First-principles data

formula  symmetry  system  theory  remark  result  lab value
ZnBiS  Pnma  -  DFT (r2SCAN)  -  ΔE_f -0.33 eV/atom  -
AlInMnNi  P4/mmm, No. 123  biaxial ε_∥ = +2%, (001) plane  DFT (r2SCAN)  -  magnetic moment per atom 0.81 Bohr magnetons per atom  -
BaCdF₂Cl₂  R-3m, No. 166  -  BLYP  -  theoretical energy gap 2.70 eV  -
cuprous selenide  Pn-3m, No. 224  -  DFT (r2SCAN)  doubtful  orientationally averaged effective hole mass (harmonic average) 0.775 m₀  Cu2Se (α, Fm-3m): hole mass = 0.5 m_e
Nb₃W₃Zn₄  Amm2, No. 38  biaxial ε_∥ = -3.6%, (010) plane  DFT (PBE)  -  a 3.308 angstrom; cell parameter along the b axis 9.884 angstrom; unit-cell parameter c 9.242 angstrom; crystal density 12.00 g/cm^3; mean nearest-neighbour distance 2.469 angstrom; shortest bond length from Nb to its first coordination sphere 2.493 angstrom  -
HZO  P-4m2, No. 115  (001)-plane biaxial strain: +2.4%, cell clamped out of plane  GW (G₀W₀@PBE)  -  theoretical energy gap 5.38 eV  -
Cu₂ClI  R-3m, No. 166  -  GFN1-xTB (tight binding)  -  Hill shear modulus 24.62 GPa; VRH-averaged elastic modulus E 66.46 GPa; elastic tensor component C11 110.1 GPa; elastic tensor component C12 59.57 GPa; elastic tensor component C13 57.00 GPa  -
ScAl3O6  R3  +3.6% uniaxial strain along [0001]  DFT (PBEsol)  -  energy relative to the unstrained structure 11.45 meV atom⁻¹; longitudinal stress in uniaxial tension (+) or compression (−) 11.10 GPa  -
LaCeCu₂Sn₂  P-3m1, No. 164  -  MACE-MPA-0 (machine-learned potential)  -  elastic tensor component C44 43.76 GPa  -
SnSi₃O₈  C2, No. 5  at a pressure of 5 GPa  DFT (PBE)  -  volume 13.0 A^3/atom  -
trigonal iridium ditelluride  -  -  LDA (VWN)  -  DOS near E_F (about ±0.2 eV) 0.590 states/eV per atom; mean Fermi speed 5.699 10⁵ m/s  -
Hf3TiAl2C2  P-3m1  P-3m1 order with 17% unlike pairs  DFT (PBEsol)  -  volume 15.6 A^3/atom  -
Ti₂MoCN₂  Imm2, No. 44  -  PET-OMAD-S (machine-learned potential)  -  softest optical mode frequency at q = 0 (negative if unstable) 171.7 1/cm  -
Pt₄GeSi₃  Pm, No. 6  -  MACE-MPA-0 (machine-learned potential)  -  bulk modulus B 182 GPa  -
Ti6CN5  P2/m  -  PET-MAD-S 1.6 (machine-learned potential)  -  bulk modulus B 249 GPa  -
Li2TaSbO6  P4/m  -  PET-OMat-S (machine-learned potential)  -  volume 11.5 A^3/atom  -
GaLuO3  Cm  -  HSE06@PBE  doubtful: the cells may differ in a second way, such as a distortion that only some of them made, so their differences needn't come from the stated change  theoretical energy gap 4.27 eV  -
AlBN₂  Pmmn, No. 59  at a pressure of 1.5 GPa  rev-vdW-DF2  -  theoretical minimum direct band gap 3.756 eV  -
Mn4NiZn5  Cmmm  -  DFT (PBEsol)  -  d_max from Mn to its first coordination shell 2.996 angstrom  -
HfZr₂O₆  P-3m1, No. 164  at a pressure of 8 GPa  GW (G₀W₀@PBE)  -  theoretical energy gap 4.95 eV  -
SnGeSb₄Te₈  Cm, No. 8  biaxial ε_∥ = -1.5%, (100) plane  HSE06@PBE  doubtful: the gap is so narrow that the bands may be crossed or inverted  theoretical minimum direct band gap 0.135 eV  -
Al₃P₂Sb  P3m1, No. 156  -  DFT (r2SCAN)  -  crystal density 3.151 g/cm^3; mean nearest-neighbour distance 2.415 angstrom; a 4.028 angstrom; unit-cell parameter c 9.926 angstrom; average distance from the Al site to its 4 nearest neighbors 2.476 angstrom  -
Mn2TiSnO6  R3  on the lattice of Mn2ZrSnO6  hybrid DFT (HSE06)  -  theoretical energy gap 2.78 eV  -
Bi2RuFeO6  R3  +2% biaxial strain in the (0001) plane  DFT (PBEsol)  -  volume 12.2 A^3/atom  -